1. AgCuNiSn (F-43m), +0.5% biaxial strain in the (001) plane: GGA-PBE (remark: doubtful) (001) out-of-plane strain -0.850 %
2. ordered In0.5Ga0.5N (P-4m2), +1% equibiaxial strain in (001): GGA-PBEsol (001) out-of-plane strain -1.206 %